DFT results

Compound, Symmetry, System, Functional, Calculated Eg [eV]
C₂CdHgN₄, #166, "(1,1) superlattice", DD-PBE0+SOC, 2.93